Computed values

Formula & Symmetry & System & Theory & Remark & Result \\
\hline
CaLaFe2O6 & R32 & neutral Fe vacancy, 40-atom cell & GGA-PBEsol & - & cell spin magnetic moment 23.7 μB; largest atomic spin magnetic moment 2.790 μB \\
BaCoTaO5 & #15 & neutral H_i defect, calculated in a cell of 32 atoms & HLE16 & - & cell spin magnetic moment 14.99 μB; largest atomic spin magnetic moment 2.745 μB \\
BeAg2SiSe4 & #82 & Mn_Ag defect (site 1 of 2), 6.25% Mn-doped & r2SCAN+rVV10 & doubtful: the moment doesn't fit the electron count, so bands are partly filled on this k-mesh & cell spin magnetic moment 4.25 μB; largest atomic spin magnetic moment 4.058 μB \\
FePt2Ni & #123 & In_Ni defect, on 1 of 8 sublattice sites & AM05 & doubtful & cell spin magnetic moment 36.66 μB \\
Au4FBr3 & #35 & Pt_Au defect (next to 2 Br), on 1 of 16 sublattice sites & DFT-LDA & doubtful & cell spin magnetic moment 0.001 μB; largest atomic spin magnetic moment 0.000 μB \\
InAlTe3 & #9 & Cd_Al defect, on 1 of 6 sublattice sites & GGA-PBEsol & doubtful & cell spin magnetic moment 0.224 μB; largest atomic spin magnetic moment 0.049 μB \\
C-type Lu2Si2O7 & - & Ta_Lu defect, 12.5% Ta-doped & DFT-LDA & - & cell spin magnetic moment 1.999 μB; largest atomic spin magnetic moment 1.279 μB \\
Cs2AgAuCl6 & #139 & Se_Cl defect (next to 1 Au), on 1 of 18 sublattice sites & r²SCAN & - & cell spin magnetic moment 1.001 μB; largest atomic spin magnetic moment 0.512 μB \\
LiVN2 & #122 & neutral Vac_Li defect, calculated in a cell of 40 atoms & r²SCAN & - & cell spin magnetic moment 1 μB; largest atomic spin magnetic moment 0.093 μB \\
CuAlTe2 & I-42d & Ti substituting for Cu, 1 in 8 & GGA-PBEsol & - & cell spin magnetic moment 2.924 μB; largest atomic spin magnetic moment 1.579 μB \\
Na2MnSnSe4 & #81 & neutral V_Na defect (site 1 of 2), calculated in a cell of 32 atoms & DFT-LDA & - & cell spin magnetic moment 1 μB; largest atomic spin magnetic moment 4.629 μB \\
K2P3 & #69 & neutral P_i defect, calculated in a cell of 30 atoms & r2SCAN+D3(BJ)-ATM & - & cell spin magnetic moment 1 μB; largest atomic spin magnetic moment 0.131 μB \\
Zr6CoCl15 & #229 & neutral Cu_i defect, calculated in a cell of 44 atoms & TASK & - & cell spin magnetic moment 1.02 μB; largest atomic spin magnetic moment 0.463 μB \\
HfZr2S4Se2 & P-3m1 & neutral Se vacancy, 63-atom cell & rVV10 & doubtful: the moment doesn't fit the electron count, so bands are partly filled on this k-mesh & cell spin magnetic moment 0.665 μB; largest atomic spin magnetic moment 0.066 μB \\
Mg3Zn4O7 & #5 & neutral V_Mg defect (site 2 of 2), calculated in a cell of 28 atoms & r²SCAN & - & cell spin magnetic moment 2 μB; largest atomic spin magnetic moment 0.404 μB \\
ordered In0.2Ga0.8N & #8 & neutral V_Ga defect (site 1 of 4), calculated in a cell of 30 atoms & r²SCAN & - & cell spin magnetic moment 3 μB; largest atomic spin magnetic moment 0.627 μB \\
Cd2Zn3S5 & Cm & neutral Cd vacancy (site 1 of 2), 30-atom cell & r²SCAN & doubtful: the moment doesn't fit the electron count, so bands are partly filled on this k-mesh & cell spin magnetic moment 1.358 μB; largest atomic spin magnetic moment 0.215 μB \\
fergusonite LaNbO4 & - & Fe_Nb defect, on 1 of 4 sublattice sites & r²SCAN & - & cell spin magnetic moment 3 μB; largest atomic spin magnetic moment 2.202 μB \\
CoAl11 & #164 & neutral Al_Co defect, calculated in a cell of 48 atoms & r²SCAN & doubtful & cell spin magnetic moment 1.68 μB \\
Sr2OsO6 & #147 & neutral V_O defect, calculated in a cell of 27 atoms & TM & - & cell spin magnetic moment 2 μB; largest atomic spin magnetic moment 0.549 μB \\
Ra2ZnTeO6 & Fm-3m & Cu substituting for Zn, 1 in 4 & GGA-PBEsol & - & cell spin magnetic moment 0.999 μB; largest atomic spin magnetic moment 0.550 μB \\
2H-SnS2 & P-3m1 & Ag substituting for Sn, 1 in 9 & mBEEF & - & cell spin magnetic moment 1 μB; largest atomic spin magnetic moment 0.202 μB \\
MgVO3 & #63 & Mn_Mg defect, on 1 of 6 sublattice sites & v2-sregTM & - & cell spin magnetic moment 11 μB; largest atomic spin magnetic moment 4.360 μB \\
Hf3N4 & C2/m & Lu substituting for Hf (site 2 of 2), 1 in 12 & TPSSh & doubtful & cell spin magnetic moment 0.500 μB; largest atomic spin magnetic moment 0.038 μB \\